Compound  System  Theory  Remark  Shortest bond from adsorbate Co to surface Y [Å]  Shortest bond from adsorbate C to surface Y [Å]  Shortest bond from adsorbate O to surface Y [Å]  Shortest bond from adsorbate C to surface O [Å]  Largest change in C-O bond length on adsorption [Å]  Largest change in Co-C bond length on adsorption [Å]
dicobalt hexacarbonyl tert-butylacetylene adsorbed on fluorinated bixbyite Y2O3(111), with 3.1 bridging F per nm²  0.52 intact molecules per nm²  r2SCAN+rVV10  a bond of the surface opens  3.38  2.73  2.36  1.26  0.199  0.153